DFT results

* Ti-Pd-In compound Ti3Pd4In2 in P-3m1: DFT (PBEsol) bulk modulus 153 GPa